Calculated properties

Formula, Space group, Case, Method, Remark, Result
ordered Hg0.25Zn0.75S0.25Te0.75, Amm2, -, SevenNet-0 (machine-learned potential), -, lowest optical phonon at the zone centre (negative if imaginary) 23.98 cm⁻¹
Mg4Ir2GeSi, P-6m2, "(11-20) surface, 4.2 Å film", r²SCAN+SOC, doubtful: it includes the strain energy of another functional's geometry, surface energy 1.32 J/m²